| Compound | System | Method | Remark | Result |
|---|---|---|---|---|
| unsupported 8-cation-layer (011) slab cleaved from ferroelectric o-Hf$_{0.5}$Zr$_{0.5}$O$_2$ (Pca21) | polar axis c, Hf and Zr in alternate planes, with 1 H2O taken up on each face per 37 Å² cell | one-shot HSE06 on r2SCAN+rVV10 orbitals and geometries | this method missed its lab check; it may have no barrier to the lower form; sensitive to the arrangement of H; only metastable; the k-mesh can miss a band edge | ionization energy (IE) from the bulk VBM at the face with positive polarization charge 6.70 eV; E$_{vac}$ − E$_{VBM}$(bulk) at the negative polar surface 8.71 eV |
| m-HfO$_2$ ($\bar{1}$11) slab in vacuum (P21/c, 6 cation layers) | 2×1 cell, bare | r2SCAN+rVV10 | the same calculation in HSE06 missed its lab check; the k-mesh can miss a band edge | IE from the bulk valence band edge (two-face mean) 7.29 eV |
| m-ZrO$_2$ ($\bar{1}$11) slab in vacuum (P21/c, 3 cation layers) | with 4 H2O taken up on each face per 44 Å² cell | r2SCAN+rVV10 | not checked against measurements; some molecules are loosely bound and turn easily; sensitive to the arrangement of H; the k-mesh can miss a band edge | IP (surface with the higher vacuum level) 6.61 eV; IE (lower-E$_{vac}$ face) 5.69 eV; electron affinity E$_{ea}$ of the termination with the higher vacuum energy 2.23 eV; depth of the conduction band minimum below the lower of the two surface vacuum levels 1.31 eV; theoretical E$_{gap}$ (counting any surface states) 4.38 eV |